Q: What does HSE06-D3(BJ)//r²SCAN+rVV10 give for the reaction O-H* + AlMe3 → O-AlMe2* + CH4 (AlMe3 = trimethylaluminium) at a full inhibitor layer of bis(dimethylamino)dimethylsilane (bound by SiMe2(NMe2)2 + H* → SiC4H12N* + C2H7N; 2.1 per nm²) on amorphous SiO₂ film surface with an areal OH density of 4.1/nm² (1.45 nm² supercell) (remark: not checked against measurements; one patch of a glass that a learned potential made; the slab has a lower form)?
A: The saddle-point energy relative to the isolated reactants is 0.09 eV, the activation barrier from the adsorbed state is 1.30 eV, the change in transition-state energy on inhibition, inhibited minus uninhibited, most favourable site on each surface is 0.97 eV, the reaction energy with the products still adsorbed, referenced to the separated reactants is -1.54 eV and the energy of the separated products relative to the separated reactants is -1.67 eV.

Q: What does ωB97M-V//r²SCAN+rVV10 give for the reaction Ru(chd)(CO)3 → Ru(chd)(CO)2* + CO (Ru(chd)(CO)3 = tricarbonyl(1,3-cyclohexadiene)ruthenium) at a full inhibitor layer of butanal (bound by butanal → C4H8O*; 0.9 per nm²) on amorphous Si₃N₄ surface with 4.3 NH₂ nm⁻² and 4.3 NH nm⁻² (1.16 nm² supercell) (remark: not checked against measurements; an unconfirmed saddle; its edge-sharing tetrahedra may be unusually reactive; one patch of a glass that a learned potential made; the slab has a lower form)?
A: The saddle-point energy relative to the isolated reactants is 0.76 eV, the activation barrier from the adsorbed state is 1.64 eV and the change in transition-state energy on inhibition, inhibited minus uninhibited, most favourable site on each surface is 0.00 eV.

Q: What does optB88-vdW//r²SCAN+rVV10 give for the reaction Zr(NMe2)4 → C8H23N4Zr* + H* (by C-H scission; Zr(NMe2)4 = tetrakis(dimethylamido)zirconium) at a full inhibitor layer of butanethiol (bound by BuSH → C4H9* + S* + ½ H2; 2.7 per nm²) on W (110), bare (1.48 nm² supercell) (remark: not checked against measurements)?
A: The saddle-point energy relative to the isolated reactants is -0.43 eV, the activation barrier from the adsorbed state is 0.54 eV, the change in transition-state energy on inhibition, inhibited minus uninhibited, most favourable site on each surface is 2.65 eV and the reaction energy with the products still adsorbed, referenced to the separated reactants is -0.95 eV.

Task: estimate the r²SCAN+rVV10 result for the reaction Hf(NO3)4 → HfN4O12* (with its ring open) at a full inhibitor layer of butanethiol (bound by BuSH → C4H9S* + ½ H2; 5.7 per nm²), less one molecule per cell, on Ru (0001), bare (1.57 nm² supercell) (remark: not checked against measurements; from a constrained structure, not a true saddle; the inhibitors move aside, over an unknown barrier; the top may be a constrained point on the way into the layer).
Answer: saddle-point energy relative to the isolated reactants -1.01 eV

Task: estimate the r²SCAN+rVV10 result for the reaction O-[C4H12NSi]* + AlMe3 → O-AlMe2* + [C4H12NSi]Me (AlMe3 = trimethylaluminium) at a full inhibitor layer of bis(dimethylamino)dimethylsilane (bound by SiMe2(NMe2)2 + H* → SiC4H12N* + C2H7N; 1.8 per nm²), less one molecule per cell, on amorphous Al₂O₃ film surface with an areal OH density of 7.2/nm² (1.11 nm² supercell) (remark: not checked against measurements; from a constrained structure, not a true saddle; one patch of a glass that a learned potential made; other bonds change too; the slab has a lower form).
Answer: saddle-point energy relative to the isolated reactants -0.45 eV and activation barrier from the adsorbed state 1.36 eV